First-principles data

| Crystal | Symmetry | Case | Functional | Remark | Result |
|---|---|---|---|---|---|
| beta-Ga2O3 | C2/m | K on Ga's site, on the Ga site with 6 O neighbours at a mean 2.00 Å, net spin 1 μB at charge +1 and 0 μB at charge 0 | HSE06 hybrid DFT | the same atoms are lower as another defect; such values missed their lab check | relaxation energy (charge +1, from the geometry of charge 0) 1.06 eV; Huang Rhys factor (charge +1, from the geometry of charge 0) 27; effective phonon energy (charge +1, along the +1/0 configuration coordinate) 32 meV; relaxation energy (charge 0, from the geometry of charge +1) 1.30 eV; Huang Rhys factor (charge 0, from the geometry of charge +1) 30; effective phonon energy (charge 0, along the +1/0 configuration coordinate) 39 meV |
| alpha-Al₂O₃ | R3̄c, no. 167 | defect pair of F at the O position and an O monovacancy, M_tot = 1 μ_B at q = 0, M_tot = 0 μ_B at q = -1 | HSE06 hybrid DFT | such values missed their lab check | relaxation energy (charge 0, from the geometry of charge -1) 1.34 eV; Huang Rhys factor (charge 0, from the geometry of charge -1) 20; effective phonon energy (charge 0, along the 0/-1 configuration coordinate) 58 meV; relaxation energy (charge -1, from the geometry of charge 0) 1.31 eV; Huang Rhys factor (charge -1, from the geometry of charge 0) 19; effective phonon energy (charge -1, along the 0/-1 configuration coordinate) 59 meV |